We ran r2SCAN meta-GGA on La8Co2Pt3 (C2/m) and found that its mean atomic volume is 31.2 Å^3/atom.

When Cs₃FeSe₃ (Cmce) is calculated with r2SCAN+rVV10, the heat of formation is -1.17 eV atom⁻¹.